Calculated properties

Calculations on the reaction GeH3Cl(g) → GeH3* + Cl* (dissociative adsorption; GeH3 goes to the Ge rest atom and Cl to the Ge adatom) at an adatom and the nearest rest atom (bare Ge and bare Ge) on clean adatom-covered Ge(111)-(2×2) surface (cell cross-section 1.66 nm² parallel to the surface) with HSE06-D3(BJ)//r2SCAN+rVV10 (remark: r2SCAN+rVV10 missed its lab check on barriers) yield an Ea from the adsorbed state of 0.20 eV, a transition-state energy relative to the separated reactants of -0.32 eV, a reverse activation barrier Ea(rev) of 1.30 eV and an effective energy barrier (largest climb from any state to any later state on the path) of 0.20 eV.
With HSE06-D3(BJ)//r2SCAN+rVV10, we obtain for the etch step (*O)3Si(OH) + HF(g) + HF(g) → (*O)2SiF(OH) + *OH + HF(g) (HF breaking the Si-O back bond, with a second HF as the proton's relay) on a-SiO2 with a free-OH surface coverage of 1.4 groups/nm² (initial coordination shell of the reacting Si: 4 O at 1.62, 1.63, 1.65 and 1.66 Å, scissile bond 1.66 Å, supercell area 1.45 nm²) (remark: r2SCAN+rVV10 missed its lab check on barriers; a higher saddle may lie on the way; one patch of a glass that a learned potential made; one site of one small amorphous model; the barrier may be largely the molecule's release from another site; the surface is metastable, as it has a lower form) an Ea (from the adsorbed state) of 1.05 eV.